In3GaTe2Se2 (R3m, no. 160) | PBEsol+D3(BJ) (remark: doubtful: it includes the strain energy of another functional's geometry) | formation energy -0.29 eV per atom
Mg2Y2Rh4SnSi3 (P-1, no. 2), P-1-ordered, unlike-pair fraction 42% | HSE06 hybrid DFT (remark: doubtful: it includes the strain energy of another functional's geometry) | formation energy -0.97 eV per atom
Y4Bi2Se9 (P-1, no. 2) | rev-vdW-DF2 | formation energy -1.37 eV per atom
β-AgBiSe2 | r2SCAN meta-GGA | formation energy -0.32 eV per atom [measured: AgBiSe2 (P-3m1): formation enthalpy = -94.1 kJ/mol (298 K, EMF)]
Cu2InMnSe4 (I-42m, no. 121) | MACE-MPA-0 (machine-learned potential) | formation energy -0.40 eV per atom
Sr2MgSe3 (P-3m1, no. 164) | DFT-LDA | formation energy -1.80 eV per atom
B2Al4As5P (P3m1) | HSE06 hybrid DFT | formation energy -0.28 eV per atom
MgYNi2 (P6_3/mmc, no. 194) | SOGGA11 | formation energy -0.35 eV per atom
BaAg2SiS3Se (P1, no. 1) | WC (remark: doubtful: it includes the strain energy of another functional's geometry) | formation energy -0.88 eV per atom
In5Ga3As8 (C2/m, no. 12) | r²SCAN+rVV10 (remark: doubtful: it includes the strain energy of another functional's geometry) | formation energy -0.11 eV per atom
ScTiPt (P-62m) | HSE06 hybrid DFT (remark: doubtful: it includes the strain energy of another functional's geometry) | formation energy -1.00 eV per atom
CeRuCr (Imma) | DFT (PBEsol) (remark: not the ground state; doubtful) | formation energy -0.06 eV per atom
K2CAs2 (C2/m, no. 12) | MACE-MPA-0 (machine-learned potential) | formation energy 0.01 eV per atom
β-SnS (Cmcm, no. 63) | HSE06 hybrid DFT (remark: doubtful: it includes the strain energy of another functional's geometry) | formation energy -0.42 eV per atom [measured: SnS (Pnma): formation enthalpy = -100 kJ/mol (298 K)]
Nb3MoAl4 (P-1, no. 2) | r2SCAN meta-GGA (remark: doubtful: it includes the strain energy of another functional's geometry) | formation energy -0.20 eV per atom
C38H52N2Te2 (P-1) | r²SCAN+D3(BJ) | formation energy -0.11 eV per atom
NbMoAl6 (Cmmm, no. 65) | DFT-LDA (remark: doubtful: it includes the strain energy of another functional's geometry) | formation energy -0.36 eV per atom
Cu2SnSTe2 (P3m1, no. 156) | DFT (PBEsol) | formation energy -0.10 eV per atom
LaAs (Pm-3m) | r2SCAN meta-GGA | formation energy -1.45 eV per atom [measured: LaAs (NaCl structure, Fm-3m): formation enthalpy = -73 kcal/mol, or -1.58 eV/atom]
Hg2Cd3Se4Te (Imm2, no. 44) | MACE-MPA-0 (machine-learned potential) | formation energy -0.44 eV per atom
V3C (Pmmn, no. 59) | PET-OMAD-S (machine-learned potential) | formation energy -0.35 eV per atom
Zr3MoC4 (I4/mmm, no. 139) | HSE06 hybrid DFT | formation energy -0.69 eV per atom
Au2AgSn4 (R-3m, no. 166) | OFR2 | formation energy -0.08 eV per atom
ScHfAu4 (C2/m) | AM05 (remark: doubtful: it includes the strain energy of another functional's geometry) | formation energy -0.72 eV per atom
Sc5OsPd4 (P4/mmm, no. 123) | AM05 | formation energy -0.79 eV per atom
YP (Pm-3m, no. 221) | rMS-RPBEl | formation energy -1.11 eV per atom [measured: YP (NaCl type, Fm-3m): formation enthalpy = -73.7 kcal/mol]
Ru3Si2B2 (Cmmm, no. 65) | r2SCAN meta-GGA | formation energy -0.23 eV per atom
CeLi2In (Fm-3m, no. 225) | DFT (PBEsol) | formation energy -0.16 eV per atom
Pb4SeSTe2 (I-4, no. 82) | DFT (PBEsol) | formation energy -0.19 eV per atom
Hg2Cd3S3Se2 (R3m, no. 160) | HSE06 hybrid DFT | formation energy -0.54 eV per atom
Na2La2AsCl5 (I4/mmm) | HSE06+D3(BJ) (remark: doubtful: it includes the strain energy of another functional's geometry) | formation energy -2.01 eV per atom
Hg4SnTe4Se (Cm, no. 8) | DFT-LDA (remark: doubtful: it includes the strain energy of another functional's geometry) | formation energy -0.11 eV per atom